According to PET-MAD-S 1.6 (machine-learned potential), Mg5Se2STe2 (space group Cm) has a formation energy of -1.33 eV/atom.
At the DFT (LDA) level, tetragonal HfZr4 (space group I4/m, tetragonal) shows a volume of 21.4 Å³/atom.
At the SCAN level, trigonal VMoC (space group P31m, trigonal) shows a density of states within about 0.2 eV of the Fermi level of 0.557 states/eV per atom.
At the r²SCAN+SOC level, Sr2Cu (space group I4/mmm) (remark: doubtful) shows a density of states within about 0.2 eV of the Fermi level of 0.892 states/eV per atom and a mean Fermi velocity of 4.252 10⁵ m/s.
At the hybrid DFT (HSE06) level, tetragonal Ca10CuAg (space group I4/mmm, tetragonal) (-2.4% biaxial strain in the (110) plane) shows a theoretical band gap of 0.00 eV.
According to N12, monoclinic Ti2WAl3 (space group P2/m, monoclinic) has a volume of 15.5 Å³/atom.
At the hybrid DFT (HSE06) level, tetragonal Co2VSi3 (space group P-4m2, tetragonal) shows a theoretical band gap of 0.00 eV.
According to r²SCAN+SOC, La2Rh2Sb (space group Immm) has a density of states within about 0.2 eV of the Fermi level of 0.475 states/eV per atom.
At the DFT (r2SCAN) level, tetragonal RhPdZnAl (space group P4mm, tetragonal) (remark: without LO-TO splitting) shows a highest zone-center phonon of 333 cm-1.
At the DFT (r2SCAN) level, tetragonal SnSi5 (space group I-4m2, tetragonal) (at 4.5 GPa) shows a lowest optical phonon at the zone centre (negative if imaginary) of 85.92 cm⁻¹, a mean lattice thermal conductivity at 300 K of 50.34 W/(m K), a lattice thermal conductivity across the c axis at 300 K of 58.39 W/(m K) and a mean lattice thermal conductivity at 300 K with a single isotope of each element of 55.07 W/(m K).
According to DFT (r2SCAN), Pb5S2Se2Te (space group R3m) (+1% uniaxial strain along [0001]) has an energy relative to the unstrained cell of 0.437 meV/atom and a uniaxial stress, positive in tension of 0.487 GPa.
At the hybrid DFT (HSE06) level, monoclinic FrTl2NbSe3S (space group Cm, monoclinic) shows a theoretical band gap of 2.73 eV.
According to r²SCAN+D3(BJ), tetragonal V3Se2 (space group I4/mmm, tetragonal) (remark: without LO-TO splitting) has a highest zone-center phonon of 375 cm-1.
At the DFT-PBEsol level, BaRh2As (space group R-3m) (remark: doubtful) shows a resistivity times mean free path, ρλ (along c) of 39.12 10⁻¹⁶ Ω m².
At the DFT (r2SCAN) level, orthorhombic KAlH2 (space group Cmcm, orthorhombic) shows an electron effective mass of 0.28 m_e.
At the DFT-PBEsol level, tetragonal InSc2Zr (space group P4/mmm, tetragonal) shows a formation energy of -0.28 eV/atom.
At the HISS+SOC level, orthorhombic In5NP3As (space group Imm2, orthorhombic) (-3% uniaxial strain along [100], other dimensions held) shows a theoretical smallest direct gap of 0.817 eV, an energy relative to the unstrained cell of 10.12 meV/atom and a uniaxial stress, positive in tension of -4.765 GPa.
At the r²SCAN+D4 level, rhombohedral SrAu3 (space group R-3m, rhombohedral) (on the lattice of SrZn3) shows a density of states within about 0.2 eV of the Fermi level of 0.223 states/eV per atom and a mean Fermi velocity of 8.139 10⁵ m/s.
According to DFT (LDA), trigonal Pt7Ni2 (space group P-31m, trigonal) (at 5 GPa) has a magnetic moment of 0.34 μB/atom.
According to r²SCAN+rVV10, orthorhombic CoTeI (space group Pmmn, orthorhombic) (at 3 GPa) has a lowest optical phonon at the zone centre (negative if imaginary) of 55.57 cm⁻¹.
At the DFT (LDA) level, orthorhombic Ta5Ge (space group Cmmm, orthorhombic) shows a density of states within about 0.2 eV of the Fermi level of 0.760 states/eV per atom.
According to OFR2, ZrPd2Au (space group I4/mmm) (at 10 GPa) has a theoretical band gap of 0.00 eV.
According to SevenNet-0 (machine-learned potential), orthorhombic LaReSi2 (space group Cmcm, orthorhombic) has a bulk modulus of 105 GPa.
According to MACE-MPA-0 (machine-learned potential), cubic Na3AuO (space group Pm-3m, cubic) has a lowest optical phonon at the zone centre (negative if imaginary) of 68.95 cm⁻¹.